Simulation summary

Task: estimate the r2SCAN with semicore states result for a Ga atom (bonded to 4 O at 1.82 to 1.89 Å) in amorphous Ga2O3 (defect-free, quenched sample 5) (remark: such values missed their lab check; a learned potential made the glass).
Answer: quadrupole coupling C_Q of ⁷¹Ga 20.1 MHz

Q: What does r2SCAN with semicore states give for a Ga atom (bonded to 5 O at 1.85 to 2.15 Å) in In-Ga-Zn oxide (amorphous, 1:4:1 metal atomic ratio) (defect-free, quenched sample 5) (remark: such values missed their lab check; a learned potential made the glass)?
A: The quadrupole coupling C_Q of ⁷¹Ga is 14.3 MHz.

Q: What does RPBE ΔSCF on r2SCAN+rVV10 geometries give for an F atom (in F4W; bonded to W, and to Ti of the surface; one of 4 alike) of the adsorbed product of the step WF5* → WF4* + F* (earlier: WF6 dissociates at its bond to F) on pristine TiN(100) (coverage 0.86 per nm²) (remark: its lab check passed, but had no case like this; the product may have lower forms)?
A: The core-level F 1s binding energy (from the Fermi level, calibrated to one measured line) is 685.08 eV.

Task: estimate the r2SCAN+rVV10 result for the band of the rock of CH3 bonded to two Rh (the lower in wavenumber of 2 such; one mode per cell) at the reacting site after the step AlMe3 → AlMe2* + Me* on clean Rh(111) surface (1.0 nm² cell) (remark: such values missed their lab check in r2SCAN+rVV10; the product may have lower forms).
Answer: harmonic wavenumber 666 cm-1 and harmonic wavenumber with D in place of H 497 cm-1

Q: What does PBEsol on HSE06 geometries give for Fe on Ga's site next to Li on Ga's site in wurtzite GaN in P63mc (charge -2, spin 5/2, about Cs symmetry, nucleus: Fe with 4 N at 1.88 to 2.02 Å, part of the defect and with the most spin) (remark: transition-metal guests' couplings missed their lab check; the orbital term is left out, and may be large)?
A: The isotropic ⁵⁷Fe hyperfine coupling a is -9.88 MHz and the axial ⁵⁷Fe hyperfine coupling b (A∥ = a + 2b) is -0.28 MHz.

Q: What does r2SCAN+rVV10 give for the band of the Si-O stretch of O bonded to Hf and Si (mixed with the Hf-O stretch of O bonded to Hf and Si; one mode per cell) at the reacting site after the step Hf-O-H* + Zr(NMe2)4 → Hf-O-Zr(NMe2)3* + HNMe2 (earlier: HfCl4 binds at O-H and loses Cl as HCl, then H2O replaces the grafted group's Cl with OH, releasing HCl (three times)) on α-cristobalite SiO2(101) with 4.9 single silanols per nm² (1.6 nm² cell) (remark: such values missed their lab check in r2SCAN+rVV10; the product may have lower forms)?
A: The harmonic wavenumber is 1048 cm-1 and the harmonic wavenumber with D in place of H is 1041 cm-1.

Q: What does optB88-vdW//rev-vdW-DF2 give for the reaction H2O* + O* → 2 OH* on Ir(111) precovered with 9.7 O per nm² (1.03 nm² cell) (remark: the same calculation in rev-vdW-DF2 missed its lab check on clean surfaces' barriers; the layer rearranges into a higher form than its reference, and a lower one may exist; the search may have missed a lower arrangement of the layer)?
A: The activation barrier from the separately adsorbed reactants is 0.18 eV, the reverse activation barrier from the separately adsorbed products is 0.10 eV and the energy of the transition state less that on the clean surface, both relative to the gas is 1.30 eV.

Task: estimate the ωB97M-V/SMD//B3LYP-D4 result for the second transition state in the aqueous oxidation of the Si-Si bond of SiH3-SiH3 (a cluster model of silicon) by HO2⁻ (no further explicit waters, etchant at 1 mol/L, multistep oxidation; at this point: Si-O forms and Si-O breaks).
Answer: Si-Si Wiberg bond order (bond to the leaving group) 1, intrinsic atomic orbital charge on the central Si 0.41 e, intrinsic atomic orbital charge on the leaving Si 0.42 e and Si-O Wiberg bond order (forming bond) 0.10

Task: estimate the HSE06 result for the sulfur–titanium complex (S_C–Ti_Si) in 4H-SiC in P6₃mc, #186 (in its lowest form at each charge) (remark: not checked against measurements).
Answer: change in formation energy at a hydrostatic volume change of -1.5% (charge 0) 338 meV, change in formation energy at a hydrostatic volume change of +1.5% (charge 0) -332 meV, change in formation energy at -2% biaxial strain in the (001) plane (charge 0) 988 meV, change in formation energy at +2% biaxial strain in the (001) plane (charge 0) -992 meV, change in formation energy at -1% strain under uniaxial stress along [100] in the most favourable orientation (charge 0) 190 meV and change in formation energy at +1% strain under uniaxial stress along [100] in the most favourable orientation (charge 0) -202 meV

Task: estimate the RPBE ΔSCF on r2SCAN+rVV10 geometries result for a surface Ta atom (bonded to H and 3 N, and to S of the adsorbate; level with the adsorbate-free surface's top heavy atom) beside reacted EtSH (split into C2H5 (on Ta), S (on Ta) and H (on Ta)) on bare θ-TaN(0001), ending in Ta (coverage 1.12 per nm²) (remark: its lab check passed, but had no case like this; the surface is metastable, as it has a lower form; its calibration, in a metal, may not carry over; other products may be lower).
Answer: core-level Ta 4f7/2 binding energy (from the Fermi level, calibrated to one measured line) 22.82 eV

Q: What does ωB97M-V with measured sublimation enthalpies and rev-vdW-DF2's formation energy of the solid give for the reaction 5 TiCpCl3(g) + 31/2 Si2H6(g) → Ti5Si3(s) + 5 cyclo[CH(SiH3)CHCHCHCH](g) + 15/2 SiCl2(g) + 8 H2(g) + 31/2 SiH4(g) (remark: this method missed its lab check)?
A: The reaction enthalpy at 298 K is 8.84 eV.

Task: estimate the r2SCAN result for interstitial osmium (Osᵢ) diffusion in W₂C in P3̄1m, #162.
Answer: Bader charge of Os (in the lowest state) -0.29 e, magnetic moment of Os (in the lowest state) 0 μB, relaxation volume (in the lowest state) 15.5 Å³, shortest Os-C distance (in the lowest state) 2.17 Å and shortest Os-W distance (in the lowest state) 2.42 Å

Q: What does HSE06 give for V_Ga near the Si₃N₄/Al₀.₂₅Ga₀.₇₅N interface on the polar faces of Al₀.₂₅Ga₀.₇₅N (3.9 Å into the Al0.25Ga0.75N from interface 2, the N face, (000-1), of Al0.25Ga0.75N against Si3N4, at a site bonded to 4 N, Fermi level at the VBM of Al0.25Ga0.75N, against α-Ga) (remark: one site in one model; a nearby site is lower; a lower state of another sort isn't counted; a hybrid's energy for a metal is a doubtful reference; not checked against measurements)?
A: The formation energy (charge -1) is 9.25 eV.

Q: What does rev-vdW-DF2 give for the reaction Ti(C2H5)CpCl2* → TiCpCl2* + C2H5* on Al-terminated γ-TiAl(110) (remark: this method missed its lab check; the program warned about an electronic state)?
A: The activation barrier from the adsorbed reactant is 0.72 eV.

Q: What does RPBE//rev-vdW-DF2 give for SiH₂I adsorbed on the Cl-precovered (6.9 nm⁻²), Ni/Si-terminated NiSi(111) surface (1.16 nm² cell) (remark: the same calculation in rev-vdW-DF2 missed its lab check on clean surfaces)?
A: The formation energy (against SiH4(g), HI(g) and H2(g)) is -0.03 eV and the change in adsorption energy from the clean surface (positive if weaker) is 1.14 eV.

Q: What does r2SCAN give for a Ga atom (bonded to 6 O; to 4 O without the defect; 3.71 Å from the defect) at an O vacancy holding two H (charge 0; as two H on metals; the missing O was bonded to 2 Ga and 1 Zn; nearest metals Ga at 1.7 Å, Zn at 2.6 Å, Ga at 2.6 Å, Ga at 3.1 Å and Ga at 3.1 Å) in In-Ga-Zn oxide (amorphous, 1:2:1 metal atomic ratio) (remark: such values missed their lab check; a learned potential made the glass; includes a lasting rearrangement of the glass)?
A: The quadrupole coupling C_Q of ⁷¹Ga is -29.7 MHz and the field-gradient asymmetry η is 0.31.

Q: What does r2SCAN give for vacancy-assisted diffusion of substitutional nitrogen on oxygen sites in theta-Al₂O₃ (path: the lowest for long-range travel along one line, charge -1) (remark: a rival form or path lies close; not checked against measurements)?
A: The migration volume (positive if pressure raises the barrier) is 2.2 Å³, the slope of the migration barrier with tensile biaxial strain in the (001) plane is -41 meV/% and the slope of the migration barrier with tensile strain under uniaxial stress along [100] is 59 meV/%.

Task: estimate the r2SCAN ΔSCF result for a Ga atom (neighbours O at 1.85, 1.92, 1.94 and 2.00 Å; H at 1.70 Å; nearest metal Ga at 2.90 Å; 1.7 Å from the defect) at interstitial H (charge -1; as H on metal; nearest metals Ga at 1.7 Å, Zn at 1.8 Å, Ga at 2.7 Å, Ga at 3.1 Å and In at 3.2 Å) in In-Ga-Zn oxide (amorphous, 2:3:1 metal atomic ratio) (remark: not checked against measurements; a learned potential made the glass; usually not the lowest form at this charge; without the cell's charged background, about 0.2 eV higher per unit of positive charge).
Answer: core-level Ga 2p binding-energy shift (relative to its element's mean in the defect-free film) -0.13 eV

Task: estimate the HSE06 on r2SCAN geometries result for an O atom (bonded to 3 In; 3.45 Å from the defect) at an O vacancy (charge +2; the missing O was bonded to 4 In; nearest metals In at 2.1 Å, In at 2.1 Å, In at 2.6 Å, In at 3.0 Å and In at 3.5 Å) in amorphous In2O3 (remark: such values missed their lab check; a learned potential made the glass).
Answer: quadrupole coupling C_Q of ¹⁷O 5.53 MHz

Q: What does r2SCAN with half a core hole give for an O atom (neighbours Zn at 1.95 Å (which has 4 O), Zn at 1.95 Å (4 O), Zn at 1.98 Å (4 O), Zn at 2.06 Å (5 O)) in amorphous Ga-Zn-O with Ga:Zn = 1:5 (defect-free, quenched sample 2, 1 eV broadening, energy scale calibrated to ZnO's measured peak) (remark: such values missed their lab check; a learned potential made the glass)?
A: The onset of the O K-edge absorption (where the cross-section reaches 0.25 Mb) is 531.86 eV, the centroid of the O K-edge absorption (over 528 to 548 eV) is 538.90 eV, the peak energy of the O K-edge absorption (1st of 3 peaks) is 534.6 eV, the peak energy of the O K-edge absorption (2nd of 3 peaks) is 537.3 eV and the peak energy of the O K-edge absorption (3rd of 3 peaks) is 541.9 eV.

Q: What does PBEsol on r2SCAN geometries give for an extra Pd atom in amorphous InGaZnO4 (charge +2, mean over cells) (remark: not checked against measurements; a learned potential made the glass; a saddle is unconfirmed; a lower path may be missing)?
A: The barrier to migrate 10 Å from its lowest site is 2.81 eV.

Task: estimate the HSE06 result for the scandium–yttrium complex (Sc_Hf–Y_Hf) in baddeleyite-type HfO₂ (charge -1, spin 1/2, about C1 symmetry, nucleus: O with 2 Hf at 2.02 to 2.04 Å and 1 Y at 2.29 Å, 2.7 Å from the atom with the most spin) (remark: this charge is never the stable one).
Answer: net p spin on the atom (in its PAW sphere) 0.052 electrons

Q: What does PBE0-D3(BJ)//ωB97X-D3(BJ) give for the gas-phase ligand-exchange reaction Ta(CH₃)₂I₃ + Al(CH₃)₃ → Ta(CH₃)₃I₂ + Al(CH₃)₂I (remark: not checked against measurements)?
A: The reaction enthalpy at 298 K is -18.3 kJ/mol.

Q: What does PBEsol give for Mg at the coincidence interface of Rh(111) with N-terminated TiN(111) (one solute atom per 1.00 nm², matched at 16:13 surface cells, rotated by 13.9°, TiN strained by -0.4% and -0.4%) (remark: not checked against measurements; an idealized interface, with no sites tried inside the TiN)?
A: The segregation energy from a substitutional site in bulk Rh (negative if bound) (most stable site) is -1.19 eV.

Q: What does a mean-field microkinetic model on rev-vdW-DF2 (worse than guessing on published processes) give for thermal ALD of Ru on Ru(101̄1) using sequential pulses of Ru(C₆H₆)(chd), O₂ and H₂ (doses: 10 Pa for 2 s then 100 Pa for 10 s then 100 Pa for 10 s, with 5 s purges, chd: 1,3-cyclohexadiene) (remark: this model missed its lab check; the model has no sink for the precursor's carbon, so any that stays limits growth; no sign that the precursor is stable; saturation is unsure, as dense layers rebuild the surface; rests on which adsorbates are assumed to crowd each other; the precursor may go on decomposing, so the real window may end far lower; the film may be impure; the window has gaps)?
A: The highest temperature of the ALD window (scanned from 50 to 400 °C) is 400 °C.

Task: estimate the PBEsol on r2SCAN+rVV10 geometries result for a proton sitting on O at a 180° domain wall on (110) of tetragonal PbTiO₃ (with a and b clamped to SrTiO3, charge +1, defect at (0.5, 0.5, 0) of the non-polar parent's cell, one defect per 91 Å² of wall) (remark: not checked against measurements).
Answer: barrier for the same area of wall without the defect 0.330 eV

Q: What does r2SCAN+rVV10 give for a gain peak (mostly the Si-H stretch of SiH3 bonded to Si) in the infrared difference spectrum (after less before, reacting groups only, field normal to the surface, 20 cm-1 line width) of the step Si2H6(g) → Si2H5* + H* (at two bonded surface atoms (bare Ge and bare Ge)) on Ge(110) slab with H atoms on the remaining surface sites (1.4 nm² cell) (remark: not checked against measurements; the product may have lower forms)?
A: The infrared intensity gained (per cell, as that of one line of the same height) is 58 km/mol.

Q: What does r2SCAN on HSE06 geometries give for Si on B's site in BN in F-43m (charge 0, spin 1/2, about C3v symmetry, nucleus: B with 4 N at 1.55 to 1.57 Å, 2.58 Å from the atom with the most spin, mean of 3 alike) (remark: this charge is never the stable one; the cell is far too small for this state)?
A: The quadrupole coupling eQVzz/h of ¹¹B is 0.52 MHz and the net spin on the atom (in its Voronoi cell) is 0.014 electrons.

Q: What does HISS give for an interstitial O2 molecule in amorphous Ga-Zn oxide (Ga:Zn = 5:1) (mean over sites beside voids) (remark: a learned potential made the glass; not checked against measurements, and a related check on crystals missed)?
A: The transition level below conduction band (0/-2) is 1.42 eV, the transition level below conduction band (0/-1) is 1.57 eV and the transition level below conduction band (-1/-2) is 1.27 eV.

Task: estimate the ωB97M-V/C-PCM//B3LYP-D4 result for the Si-O hydrolysis step in acidic wet etching of SiO₂ (modeled by the Si(OH)₂F-OSi(OH)₃ cluster) with aqueous H₃O⁺ (2 further explicit waters, etchant at 1 mol/L, an alternative to the lowest path found, associative path) (remark: this method missed its lab check; probably too high, as the hydronium must stay beside the bond).
Answer: Gibbs energy barrier at 25 °C (largest rise from the reactants or any minimum reached first) 84.0 kJ/mol

Q: What does r2SCAN on r2SCAN+rVV10 geometries give for an unsupported (111) nanosheet comprising 6 cationic layers of orthorhombic Pca21-HfO₂ (polar axis c, 1×2 cell, with 2 × (OH⁻ added on the positive face and H⁺ added on the negative face), doped with 2 Y for Hf and 1 O vacancy per 90 Å² cell, dopants in the outermost cation layer at the polarization's positive face) (remark: not checked against measurements)?
A: The solution energy (taking up bixbyite Y2O3 and giving off monoclinic HfO2) is -1.118 eV per Y.

Q: What does RPBE + defect scattering theory give for one added atom of aluminum in Cu₃Al in Pmmn, #59 (having taken the site of one Cu, which it pushed off, with the a axis shorter than b) (remark: not checked against measurements; may not be converged with the cell's size; a host atom left its site as it relaxed; may depend on the cell's size; another form has nearly the same energy)?
A: The residual resistivity in the dilute limit (averaged over directions) is 7.60 μΩ cm per at.%.